Cu [Fm-3m, #225], surface step with line direction [1-12] on the (110) plane, vicinal (13 11 -1), 12.4 Å terraces, step height 1 ML, no reconstruction, Cu site with CN = 10 for r_cut = 3.03 Å
functional: PBEsol
outward displacement from the bulk position normal to the vicinal surface: 0.02 angstrom
average bond length change relative to bulk: -0.6 %
occupied d-band center relative to the Fermi level: -2.71 eV

CoSi2, type-B ledge (close-packed, with a triangular microfacet as its riser) on the (111)-oriented surface, fluorite structure, unreconstructed, terrace ending in a whole Si-Co-Si layer, one layer high, from the vicinal (553) surface with terraces 14.1 Å wide, third lowest-energy edge termination in PBEsol at midway chemical potentials, whose least coordinated atom is Co with 4 neighbours, with 1 fewer Si atom per period than the crystal and its terraces would have, mean over the Co atoms with 7 neighbours within 2.76 Å
functional: PBEsol
outward displacement from the bulk position normal to the vicinal surface: 0.04 angstrom
average bond length change relative to bulk: -0.4 %
occupied d-band center relative to the Fermi level: -2.17 eV

Ir [Fm-3m], A step (close-packed, with a square microfacet) on the (111) surface, unreconstructed, one layer high, from the vicinal (335) surface with terraces 8.6 Å wide, mean over the Ir atoms with 9 neighbours within 3.25 Å
functional: PBEsol
outward displacement from the bulk position normal to the vicinal surface: -0.08 angstrom
average bond length change relative to bulk: -1.1 %
occupied d-band center relative to the Fermi level: -3.25 eV